Calculated properties

Crystal & Symmetry & System & Method & Result & observed \\
\hline
CsTl2F3 & I4/mmm & - & r2SCAN+rVV10 & volume 22.9 Å³/atom & - \\
CsNiBr3 & Pm-3m & transition: Néel & r2SCAN+rVV10 fit to orders & Curie-Weiss temperature by the fit to orders -1037 K; magnon bandwidth by the fit to orders 204 meV; magnon speed by the fit to orders 91.1 km/s & CsNiBr3 (P63/mmc): Curie-Weiss temperature = -85 K \\
Sr2MnZn2As2O2 & I4/mmm & - & r²SCAN & formation energy -1.56 eV/atom & - \\
ScMoC2 & P6_3/mmc & - & r²SCAN & theoretical band gap 0.00 eV & - \\
Sc2Co & I4/mcm & NM calculation & r²SCAN & density 4.46 g/cm³; states at Fermi level 1.11 per eV per atom & - \\
HfCoGe & Pnma & - & r²SCAN & volume 15.1 Å³/atom & - \\
K3Au3Bi2 & P6_3mc & - & HSE06 & theoretical band gap 1.44 eV & - \\
EuMgZn & Pnma & - & PBE & density 5.21 g/cm³; energy above competing phases 12 meV/atom; cohesive energy 1.73 eV/atom; states at Fermi level 0.93 per eV per atom & - \\
LiV4S8 & P63/mmc & - & PBEsol & volume 16.6 Å³/atom & - \\
BaMg3Te4 & I-42m & - & HSE06 & theoretical band gap 1.93 eV & - \\
K2PdSe2 & Immm & - & HSE06 & theoretical least direct gap 2.35 eV & - \\
Ca4SeS3 & P2/c & - & r2SCAN+rVV10 & formation energy -2.44 eV/atom & - \\
Rh6BeAs4 & P-6m2 & - & r²SCAN & volume 15.1 Å³/atom & - \\
Bi2Si2O7 & P-1 & - & DD-r2SCANH with spin-orbit coupling & theoretical band gap 5.38 eV & - \\
Cs2SrPbI6 & P4/mmm & - & DD-r2SCANH with spin-orbit coupling & excess of the least direct gap over the band gap by DD-r2SCANH 0.00 eV & - \\
LiNi2FeO4 & I4/mmm & - & r2SCAN+rVV10 & volume 8.8 Å³/atom & - \\